{"formula": "isolated Au adatom on clean β-Mo₂N(001)", "xc": "RPBE", "remark": "the same calculation in r2SCAN+rVV10 missed its lab check on metal adatoms", "adatom adsorption energy, E_ads = E(slab+atom) − E(slab) − E(atom) [eV]": -2.907}
{"formula": "Si(100)-(2×1), with one H on each dimer atom", "case": "etch step (*Si)2SiF2 + HF(g) + HF(g) → (*Si)SiF3 + *SiH + HF(g) (HF breaking the Si-Si back bond, with a second HF as the proton's relay; once the site has reacted with 1 HF), 1.18 nm² cell", "xc": "transition-state theory on r²SCAN+rVV10", "remark": "this method missed its lab check on barriers; other bonds change too", "base-10 logarithm of the forward rate constant in s⁻¹ at 25 °C, with the adsorbed state as the initial state": -11.5, "base-10 logarithm of the forward rate constant in s⁻¹ at 250 °C, with the adsorbed state as the initial state": -1.9, "base-10 logarithm of the forward rate constant in s⁻¹ at 600 °C, with the adsorbed state as the initial state": 3.2}
{"formula": "reaction of adsorbed cyclo[CH(O)CHCHCHCHCH] with adsorbed O to adsorbed cyclo[CCH(O)CHCHCHCH] and OH on Mo(111)", "xc": "optB88-vdW//rev-vdW-DF2", "remark": "not checked against measurements", "energy of reaction with all species adsorbed separately [eV]": 0.41}
{"formula": "amorphous InGaZnO4 (cooled at 3 K/ps)", "case": "In atom (neighbours O at 2.05, 2.09, 2.12, 2.18 and 2.19 Å; nearest metal In at 3.08 Å; 2.38 Å from the defect) at an O vacancy (charge +2; the missing O was bonded to 2 In, 1 Ga and 1 Zn; nearest metals In at 2.4 Å, In at 2.5 Å, Zn at 2.5 Å, Ga at 2.9 Å and Ga at 3.4 Å)", "xc": "LAK on r²SCAN geometries", "remark": "such values missed their lab check, which had only other elements; a learned potential made the glass", "nuclear quadrupole interaction constant C_Q(¹¹⁵In) [MHz]": 351, "quadrupolar asymmetry": 0.69}
{"formula": "amorphous In-Ga oxide (In:Ga = 3:1)", "case": "O atom (bonded to 2 In and 1 Ga; 2.78 Å from the defect) at interstitial H (charge +1; as a hydroxyl; nearest metals In at 2.5 Å, In at 2.7 Å, In at 2.7 Å, In at 2.9 Å and In at 3.0 Å)", "xc": "r²SCAN", "remark": "such values missed their lab check; a learned potential made the glass; includes a lasting rearrangement of the glass", "nuclear quadrupole coupling constant C_Q of ¹⁷O [MHz]": 5.16, "quadrupolar asymmetry": 0.62}
{"formula": "reaction acac* → CH3CCHC(CH3)O* + O* on Al-terminated θ-CuAl2(001)", "case": "acac: acetylacetonate", "xc": "r²SCAN+rVV10//rev-vdW-DF2", "remark": "the same calculation in rev-vdW-DF2 missed its lab check; the surface itself rearranges", "ETS − EIS, with the adsorbed reactant as initial state [eV]": 0.15}
{"formula": "gaseous Ru(CO)4(NMe3)⁺", "case": "doublet, cation of: tetracarbonyl(trimethylamine)ruthenium", "xc": "ωB97X-D3(BJ)", "highest Hirshfeld spin population on one carbonyl ligand": 0.09, "Hirshfeld spin population on the trimethylamine ligand": 0.05}
{"formula": "zinc-blende SiC (3C, F-43m) with 3.12% Te substitution on the Si sublattice (1.5×10²¹ dopants/cm³)", "case": "periodic array of neutral dopants, at the undoped r2SCAN lattice, site symmetry -43m, no spin-orbit coupling", "xc": "TASK on r²SCAN geometries", "remark": "not checked against measurements; another form is close in energy, and other methods may prefer it", "Fermi energy measured from the bottom of the conduction band in the dopant-free host with as many added electrons and a uniform neutralizing background [eV]": 1.041}
{"formula": "quartz (silicon(IV) oxide)", "sg": "No. 154", "case": "Mg at the Si position neighboring S at the O position, charge -2, atom: O with 1 Si at 1.56 Å and 1 Mg at 1.89 Å, 1.9 Å from the defect", "xc": "r²SCAN ΔSCF", "remark": "such values missed their lab check", "O 1s binding energy shift with respect to the pristine bulk [eV]": -4.22, "initial-state component of the oxygen 1s XPS chemical shift, referenced to the defect-free host [eV]": -3.90, "core-hole screening component of the oxygen 1s XPS chemical shift vs. the defect-free crystal [eV]": -0.32}
{"formula": "gaseous WHBr3", "xc": "ωB97M(2)//PBE0-D3(BJ)", "EBS(MS = 0) − E(S = 1) [kJ/mol]": 31.7}
{"formula": "titanium (Ti)", "sg": "No. 194", "case": "Rh_Ti at the (0001) I2 stacking fault", "xc": "r²SCAN", "remark": "not checked against measurements; this method probably overstates the magnetism", "segregation energy at the site closest to the fault plane (negative = bound) [eV]": -0.112, "ΔE_seg (most favorable site near the fault, negative = segregation favored) [eV]": -0.205}
{"formula": "interstitial H in amorphous In-Zn oxide (In:Zn = 2:1)", "case": "168-atom sample no. 4, Fermi level at the conduction band minimum, against ½H2", "xc": "HISS", "remark": "a learned potential made the glass; not checked against measurements", "defect formation energy at the lowest-energy site, q = +1 [eV]": -1.30, "defect formation energy at the lowest-energy site (q = -1, only the hydride counted for q = -1) [eV]": 0.25, "ΔEf of OH adjacent to two trapped electrons at its lowest-energy site (q = -1) [eV]": -0.08}